Calculated properties

* Cu3BaS3 (#223), neutral sulfur vacancy (V_S), 28-atom cell, chemical potentials of the pure elements: PBEsol (remark: doubtful: two programs disagree under PBEsol) E_form 2.3 eV
* MoTa4(0001) slab (#166), 4.7 Å thick film: PBEsol work function 3.8 eV
* Ta2MoN3 (P-6m2): PBEsol average DOS within approximately ±0.2 eV of the Fermi level 0.390 states/eV per atom, G_VRH 206.9 GPa, Young's modulus (Voigt–Reuss–Hill average) 521.7 GPa, c11 643.9 GPa, c12 183.8 GPa, c13 219.1 GPa
* CuPt3Mn(001) slab (#63), 5.8 Å thick film: PBEsol (remark: not the ground state) average DOS within approximately ±0.2 eV of the Fermi level 0.878 states/eV per atom, electron spin polarization in an energy window around EF 12.29 %, maximum local spin moment 3.968 Bohr magnetons